Calculated properties

r2SCAN+rVV10//rev-vdW-DF2 predicts that Al(CH3CH(CH2)CH3) adsorbed on Al-terminated Al3Ti(110) (remark: the same calculation in rev-vdW-DF2 missed its lab check) has a formation energy (against Al(s), CH4(g) and H2(g)) of 2.05 eV. DFT-r2SCAN predicts that near-interfacial O_i defect in an a-HfO2/a-InGaZn4O7 stack (7.1 Å into the amorphous InGaZn4O7 from interface 1, bonded to 1 In + 1 O + 1 Zn at charge 0, bonded to 1 Ga + 1 In + 1 Zn at charge -2, Fermi level at the VBM of amorphous InGaZn4O7, against O2 molecules) (remark: one site in one model; not checked against measurements) has a formation energy (charge 0) of 0.74 eV. HISS predicts that an O vacancy near the interface of amorphous ZrO2 on amorphous Al2O3 (5.4 Å into the amorphous ZrO2 from interface 1, at a site bonded to 3 Zr, Fermi level at the VBM of amorphous ZrO2, against O2 molecules) (remark: one site in one model; not checked against measurements) has a formation energy (charge +1) of 1.53 eV and a formation energy (charge 0) of 6.12 eV. HSE06 (relaxed in HSE06) gives fluorine substituting for oxygen in amorphous In2O3 (O site, host d(O–In) = 2.10, 2.18, 2.21, 2.22 Å, EF = E_CBM, μ = ½E(F2) and ½E(O2)) (remark: a learned potential made the glass; not checked against measurements; one site in one model) a formation energy (charge +1) of -1.31 eV. DFT-HSE06 gives the N_O defect in a-In-Ga-Zn-O with a cation ratio of In:Ga:Zn = 3:2:1 (relative to half a molecule each of N2 and O2, electron chemical potential at the CBM, O site with original nearest neighbours Ga at 1.85, 1.88 Å and In at 2.20 Å) (remark: a learned potential made the glass; not checked against measurements, and a related check on crystals missed; one site in one model) a formation energy (charge +1) of 5.36 eV and a formation energy (charge -1) of 4.15 eV. DFT-r2SCAN predicts that a Ge vacancy near the interface of coherently strained Si0.75Ge0.25 on a Si(001) substrate (3.4 Å into the Si0.75Ge0.25 from interface 1, at a site bonded to 2 Ge + 2 Si, Fermi level at the VBM of Si0.75Ge0.25, against Ge) (remark: one site in one model; not checked against measurements) has a formation energy (charge +2) of 3.84 eV and a formation energy (charge +1) of 3.60 eV. r2SCAN+rVV10//rev-vdW-DF2 gives atomic Mo adsorbed on Mo(110) precovered with 10.7 F per nm² (1.12 nm² cell) (remark: the same calculation in rev-vdW-DF2 missed its lab check on clean surfaces; the layer rearranges into a higher form than its reference, and a lower one may exist; the layer has a lower arrangement that the search missed) a formation energy (against Mo(s)) of 1.73 eV and a change in adsorption energy from the clean surface (positive if weaker) of 0.56 eV. HSE06 (relaxed in HSE06) gives one added water molecule (whole or as two hydroxyls) in amorphous In-Ga oxide (In:Ga = 1:2) (mean over sites beside voids, Fermi level at the conduction band minimum, against water vapour) (remark: a learned potential made the glass; not checked against measurements, and a related check on crystals missed; without dispersion) a formation energy (charge 0, as two hydroxyls) of -0.78 eV and a formation energy (charge 0, as a whole molecule) of 0.04 eV. HISS gives near-interfacial O_i defect in an a-Al2O3/a-InGa3Zn2O8 stack (6.4 Å into the amorphous InGa3Zn2O8 from interface 2, bonded to 1 O at charge +2, bonded to 1 Ga + 2 In + 1 Zn at charge -2, Fermi level at the VBM of amorphous InGa3Zn2O8, against O2 molecules) (remark: one site in one model; the defect moves or rebonds away from this site; not checked against measurements) a formation energy (charge 0) of 0.77 eV, a formation energy (charge -1) of 3.61 eV and a formation energy (charge -2) of 5.17 eV. r2SCAN+rVV10//rev-vdW-DF2 predicts that CN* on O-precovered Ru(0001), 9.8 O nm⁻² (in-plane cell area 1.02 nm²) (remark: the same calculation in rev-vdW-DF2 missed its lab check on clean surfaces) has a formation energy (against CH4(g), NH3(g) and H2(g)) of 2.89 eV and a change in adsorption energy from the clean surface (positive if weaker) of 1.08 eV. r2SCAN+rVV10//rev-vdW-DF2 gives CHCHCHCC adsorbed on Si-terminated CoSi2(111) (remark: the same calculation in rev-vdW-DF2 missed its lab check) a formation energy (against CH4(g) and H2(g)) of 7.34 eV. HISS predicts that the F-for-O substitution in amorphous In-Zn oxide with 5 In to every 1 Zn (where the host O had bonds of 1.93 Å to Zn and 2.10 and 2.14 Å to In, Fermi level at the bottom of the conduction band, with respect to 1/2 F2 and 1/2 O2) (remark: a learned potential made the glass; not checked against measurements; one site in one model) has a formation energy (charge +1) of -1.81 eV.